Calculated properties

When the B_{Mg}-B_{Mg} associate in MgO (Fm-3m) (charge +1, spin 1/2, about C2 symmetry, nucleus: Mg with 6 O at 2.00 to 2.15 Å and 1 B at 2.43 Å, 2.43 Å from the atom with the most spin, mean of 2 alike) is calculated with DD-PBE0 on HSE06 geometries (remark: this charge is never the stable one; the isotropic part lacks core polarization), the isotropic ²⁵Mg hyperfine coupling a is -0.91 MHz and the axial ²⁵Mg hyperfine coupling b (A∥ = a + 2b) is -0.15 MHz.
We ran r²SCAN on HSE06 geometries on the Mg_{Ga}-F_{N} associate in hexagonal GaN (charge 0, spin 1/2, about C1 symmetry, nucleus: Mg with 1 F at 1.99 Å and 3 N at 2.01 to 2.02 Å, part of the defect, 3.32 Å from the atom with the most spin) (remark: this charge is never the stable one; the isotropic part lacks core polarization) and found that its isotropic ²⁵Mg hyperfine coupling a is -1.17 MHz and its axial ²⁵Mg hyperfine coupling b (A∥ = a + 2b) is -0.49 MHz.
When the V_{O}-Mg_{Hf} associate in HfO2 (Pca2_1) (charge +1, spin 1/2, on the O site with 3 Hf at a mean 2.10 Å, about C1 symmetry, nucleus: Mg with 6 O at 2.05 to 2.27 Å, part of the defect, 2.24 Å from the atom with the most spin) is calculated with HSE06 (remark: this charge is never the stable one; the electron may be partly the host's own; the isotropic part lacks core polarization), the isotropic ²⁵Mg hyperfine coupling a is 1.57 MHz and the axial ²⁵Mg hyperfine coupling b (A∥ = a + 2b) is -0.27 MHz.
When the Mg_{In}-Al_{In} associate in bixbyite In2O3 (Ia-3) (charge 0, spin 1/2, on the In site with 6 O at a mean 2.18 Å and the In site with 6 O at a mean 2.19 Å, about C1 symmetry, nucleus: Mg with 5 O at 2.01 to 2.28 Å, part of the defect, 2.6 Å from the atom with the most spin) is calculated with HSE06 (remark: a lower, rearranged state exists; the isotropic part lacks core polarization), the isotropic ²⁵Mg hyperfine coupling a is 3.71 MHz and the axial ²⁵Mg hyperfine coupling b (A∥ = a + 2b) is -0.17 MHz.
We ran PBEsol on HSE06 geometries on the N_{O}-Mg_{Al} associate in alpha-Al2O3 (R-3c) (charge +3, spin 1/2, about C1 symmetry, nucleus: Mg with 5 O at 1.89 to 2.16 Å and 1 N at 2.11 Å, part of the defect, 2.11 Å from the atom with the most spin) (remark: the isotropic part lacks core polarization) and found that its isotropic ²⁵Mg hyperfine coupling a is 0.65 MHz and its axial ²⁵Mg hyperfine coupling b (A∥ = a + 2b) is -0.62 MHz.
When the Zn_{Ga}-Mg_{Ga} associate in zinc-blende GaP (F-43m) (charge -1, spin 1/2, about Cs symmetry, nucleus: Mg with 4 P at 2.45 to 2.52 Å, part of the defect, 2.52 Å from the atom with the most spin) is calculated with HSE06 (remark: probably depends on the cell's size; the isotropic part lacks core polarization), the isotropic ²⁵Mg hyperfine coupling a is 2.15 MHz and the axial ²⁵Mg hyperfine coupling b (A∥ = a + 2b) is -1.34 MHz.
We ran r²SCAN on HSE06 geometries on the Mg_{Si}-C_{Si} associate in 4H-SiC (P6_3mc) (4H polytype, charge +1, spin 3/2, on the hexagonal site of Si and the quasi-cubic site of Si, about Cs symmetry, nucleus: Mg with 4 C at 2.13 to 2.24 Å, part of the defect, 3.02 Å from the atom with the most spin) (remark: the isotropic part lacks core polarization) and found that its isotropic ²⁵Mg hyperfine coupling a is 4.96 MHz and its axial ²⁵Mg hyperfine coupling b (A∥ = a + 2b) is 0.79 MHz.
When the Mg_{Zr}-C_{O} associate in monoclinic ZrO2 (charge 0, spin 1, on the O site with 3 Zr at a mean 2.09 Å, about C1 symmetry, nucleus: Mg with 6 O at 2.00 to 2.34 Å and 1 C at 2.40 Å, part of the defect, 2.4 Å from the atom with the most spin) is calculated with DD-PBE0 on HSE06 geometries (remark: the isotropic part lacks core polarization), the isotropic ²⁵Mg hyperfine coupling a is 1.04 MHz and the axial ²⁵Mg hyperfine coupling b (A∥ = a + 2b) is -0.28 MHz.
We ran HSE06 on the V_{O}-Mg_{Ti} associate in rutile TiO2 (P4_2/mnm) (charge +1, spin 1/2, about C1 symmetry, nucleus: Mg with 5 O at 1.95 to 2.02 Å, part of the defect, 2.0 Å from the atom with the most spin) (remark: this charge is never the stable one; the isotropic part lacks core polarization) and found that its isotropic ²⁵Mg hyperfine coupling a is 3.45 MHz and its axial ²⁵Mg hyperfine coupling b (A∥ = a + 2b) is -0.29 MHz.
We ran r²SCAN on HSE06 geometries on the P_{Si}-Mg_{Si} associate in β-Si3N4 (P6_3/m) (charge 0, spin 1/2, about C1 symmetry, nucleus: Mg with 4 N at 1.92 to 2.00 Å, part of the defect, 2.0 Å from the atom with the most spin) (remark: the isotropic part lacks core polarization) and found that its isotropic ²⁵Mg hyperfine coupling a is 2.76 MHz and its axial ²⁵Mg hyperfine coupling b (A∥ = a + 2b) is -0.14 MHz.
We ran r²SCAN on HSE06 geometries on the Mg_{Al}-Ca_{Al} associate in 2H-AlN (charge -1, spin 1/2, about Cs symmetry, nucleus: Mg with 4 N at 2.00 to 2.08 Å, part of the defect, 2.08 Å from the atom with the most spin) (remark: the isotropic part lacks core polarization) and found that its isotropic ²⁵Mg hyperfine coupling a is 3.15 MHz and its axial ²⁵Mg hyperfine coupling b (A∥ = a + 2b) is -0.30 MHz.
We ran HSE06 on the Mg_{Zn}-Li_{Zn} associate in InGaZnO4 (P2/m) (Ga and Zn ordered in rows, charge +1, spin 1, about Cs symmetry, nucleus: Mg with 5 O at 1.97 to 2.17 Å, part of the defect, 4.11 Å from the atom with the most spin) (remark: the isotropic part lacks core polarization) and found that its isotropic ²⁵Mg hyperfine coupling a is 0.09 MHz and its axial ²⁵Mg hyperfine coupling b (A∥ = a + 2b) is -0.05 MHz.